crystal, symmetry, method, DOS(E_F) [per eV per atom]
Ca2Zn5Sn, #63, r2SCAN, 0.49
Ta4NbMo5, P4/mmm, r2SCAN, 0.59
Ru5Rh4, #139, r2SCAN, 0.87
Sc2Co3Zn, R-3m, r2SCAN, 0.61
Ca3Rh2Ge7, #65, r2SCAN, 0.40
Mo2GeB, #194, r2SCAN, 0.43
Li6Ag5Zn, C2/m, r2SCAN, 0.29
ScCuGa, P63/mmc, r2SCAN, 0.45